* orthorhombic Sn₂Cl₃Br (Cmcm, #63): DFT (LDA) (remark: doubtful: it includes the strain energy of another functional's geometry) enthalpy of formation -1.0 eV/atom
* trigonal Al₃MnTiZrHf (P3m1, #156): DFT-PBEsol ΔH_mix relative to Hf₂TiMnAl₃ (P6mm) and Zr₂TiMnAl₃ (P6mm) 0.525 meV atom⁻¹, Hill-averaged Poisson ratio 0.210, longitudinal wave speed c_L in a polycrystal 5.672 km/s, polycrystalline transverse sound velocity 3.436 km/s, Θ_D (elastic) 444.1 K